{"formula": "isolated slab with 8 metal-atom layers built from bulk ferroelectric Pca21 HfO2 in the (101) orientation", "case": "P ∥ c, F⁻(ads) on the P+ face and substitutional F_O on the P− face, 1 of each per 36 Å² cell", "xc": "r2SCAN on r2SCAN+rVV10 geometries", "remark": "not checked against measurements", "surface energy (mean of both faces, relative to the crystal and free HF and H2O at 0 K) [J/m2]": 1.13, "excess energy over the bulk monoclinic (P21/c) polymorph and free HF and H2O molecules at 0 K [meV per cation]": 382.7, "ΔE_bulk of the parent phase relative to the m-phase (P21/c) [meV per cation]": 61.7, "reaction energy per pair of surface charges added to the bare film, consuming HF and releasing H2O (negative = favorable) [eV]": -4.396, "E_vac at the face with positive polarisation charge referenced to E_vac at the face with negative polarisation charge [eV]": -0.61}
{"formula": "isolated slab with 6 metal-atom layers built from bulk ferroelectric Pca21 Hf0.5Zr0.5O2 in the (100) orientation", "case": "P along c, Hf and Zr ordered on alternate planes, F substituted for 2 O per 26 Å² on each face, 2 F per O removed", "xc": "LDA on r2SCAN+rVV10 geometries", "remark": "not checked against measurements", "surface energy (mean of both faces, relative to the crystal and free HF and H2O at 0 K) [J/m2]": -1.15, "excess energy over the bulk monoclinic (P21/c) polymorph and free HF and H2O molecules at 0 K [meV per cation]": -262.8, "ΔE_bulk of the parent phase relative to the m-phase (P21/c) [meV per cation]": 43.3, "energy of the exchange reaction between the bare film and HF, evolving H2O, per O replaced by 2 F (negative if exothermic) [eV]": -2.368, "E_vac at the face with positive polarisation charge referenced to E_vac at the face with negative polarisation charge [eV]": -0.10}
{"formula": "a free-standing (110) film of 8 cation layers cut from polar orthorhombic (Pca21) ZrO2", "case": "polar axis c, with 2 × (O replaced by 2 F) on each face per 37 Å² cell", "xc": "one-shot HSE06 on r2SCAN+rVV10 orbitals and geometries", "remark": "not checked against measurements", "surface energy (mean of both faces, relative to the crystal and free HF and H2O at 0 K) [J/m2]": -0.57, "excess energy over the bulk monoclinic (P21/c) polymorph and free HF and H2O molecules at 0 K [meV per cation]": -104.2, "ΔE_bulk of the parent phase relative to the m-phase (P21/c) [meV per cation]": 62.4, "energy of the exchange reaction between the bare film and HF, evolving H2O, per O replaced by 2 F (negative if exothermic) [eV]": -2.443, "change in ionization potential relative to the bare film (from the bulk VBM, averaged over both surfaces) [eV]": 3.39}